Simulation summary

Q: What does DD-PBE0 on HSE06 geometries give for a substitutional iron atom (Fe_Ge) in germanium-I (at the measured lattice, charge -2, spin 2, about D2d symmetry, nucleus: Ge with 4 Ge at 2.43 to 2.46 Å, 4.01 Å from the atom with the most spin, mean of 4 alike) (remark: the isotropic part lacks core polarization)?
A: The isotropic hyperfine coupling A_iso of the ⁷³Ge nucleus is -1.82 MHz and the ⁷³Ge anisotropic hf coupling A_aniso (A∥ = A_iso + 2A_aniso) is -0.12 MHz.